First-principles data

- TaCrP (P-62m): optB88-vdW net moment 0.06 μB per atom
- tetragonal BaOSSr (I-4m2): HSE density 4.521 g/cm³, mean distance to the nearest neighbour 2.647 Å, lattice constant a 5.956 Å, lattice constant c 11.31 Å, mean distance from O to its 6 nearest neighbours 2.839 Å, mean distance from S to its 6 nearest neighbours 3.036 Å
- trigonal lanthanum gallium germanide LaGa2Ge2(11-20) surface (P-3m1), thickness t = 8.8 Å: HSE computed band gap 0.00 eV
- tetragonal scandium manganese lead silicide Sc4Mn4PbSi3 (I4mm): GGA-PBEsol volume 16.6 Å³ per atom
- monoclinic indium aluminum gallium phosphide In6AlGa3P10 (Pm): GGA-PBEsol hole mass (harmonic mean over directions) 0.174 m_e, energy of mixing from In3Al2P5 and In3Ga2P5 in the R3m structure 0.308 meV/atom
- C14 Laves phase Co2Ta, Co-site Zr (site 1 of 2), 1 out of 24: r²SCAN density of states within about 0.4 eV of the Fermi level 1.196 states/eV per atom, spin polarisation near the Fermi level -17.47 %, largest spin moment on one atom 1.742 μB
- tetragonal Ni2CuAl intermetallic (I4/mmm), (1 0 0) surface, thickness t = 9.3 Å: HSE density of states within about 0.2 eV of the Fermi level 0.252 states/eV per atom
- tetragonal Mg3AuZn2 intermetallic (P4/mmm): GGA-PBEsol lowest optical phonon at the zone centre (negative if imaginary) 75.69 cm⁻¹
- tetragonal MgZr2Ir3 intermetallic (P4/mmm), Ir-site Ru (next to 6 Ir, 4 Mg and 4 Zr), 1 out of 12: TM (remark: doubtful: it includes the strain energy of another functional's geometry) substitution energy 0.29 eV
- tetragonal AgBRh4Sc2Zn (I4mm): PBEsol+DMFT largest lasting moment of a d shell in the paramagnet 0.027 μB, largest instantaneous moment of a d shell 1.162 μB, mass enhancement of the quasiparticles 1.051
- tetragonal Ti3Al (trititanium aluminide) (I4/mmm), (1 0 0) surface, thickness t = 7.9 Å: DFT-LDA (remark: doubtful: it includes the strain energy of another functional's geometry) surface energy 2.09 J/m²
- SrPb5Te6 (P-31m): N12 volume 35.1 Å³ per atom